cubic quadruple perovskite Mn7LaO12, Mn-site Sn (4-fold site), 1/14 substitution / r2SCAN / mean density of states in a window of roughly ±0.4 eV centred on EF 0.158 states/eV per atom / degree of spin polarisation around EF 99.81 % / net μ_spin per cell 53 Bohr magnetons / highest spin magnetic moment among all atomic sites 3.720 Bohr magnetons